Calculations on an O atom (neighbours Ga at 1.91 Å (which has 5 O), Zn at 2.01 Å (4 O), Zn at 2.03 Å (4 O), Zn at 2.19 Å (5 O)) in amorphous InGaZnO4 of low density (5.53 g/cm³) (defect-free, quenched sample 5, 1 eV broadening, energy scale calibrated to ZnO's measured peak) with LAK with a full core hole on r²SCAN geometries (remark: such values missed their lab check; a learned potential made the glass) yield a rising-edge energy at 0.25 Mb in the O K-edge absorption spectrum of 532.04 eV, an O K-edge XAS centroid (528–548 eV) of 538.40 eV, an energy position of peak 1 of 5 in the O K-edge X-ray absorption near-edge structure of 534.4 eV, an energy of the 2nd of 5 peaks in the O K-edge XANES of 537.0 eV, an E_peak (O K-edge absorption, peak 3 of 5) of 540.5 eV and a position of the 4th of 5 absorption peaks at the O K edge of 545.0 eV.